## CH3O adsorbed on Rh(211) with an Cl precoverage of 5.6 nm⁻², cell cross-section 1.07 nm^2
rev-vdW-DF2 results
nearest surface Rh distance from adsorbate O: 2.01 Å
r(C–H) within the adsorbate: 1.10 Å
r(C–O) within the adsorbate: 1.43 Å